RPBE ΔSCF on r²SCAN+rVV10 geometries gives a surface Ta atom (bonded to H and 10 Ta, and to C of the adsorbate; 0.1 Å above the adsorbate-free surface's top heavy atom; one of 5 alike) beside reacted AlMe3 (split into C2H5Al (on Ta), H (on Ta) and CH3 (on Ta)) on Ta(110) (clean surface) (coverage 0.81 per nm²) (remark: its lab check passed, but had no case like this; other products may be lower) a Ta 4f7/2 binding energy (referenced to the Fermi level, calibrated to one measured line) of 22.00 eV and a Ta 4f7/2 core-level shift with respect to the substrate line of 0.43 eV.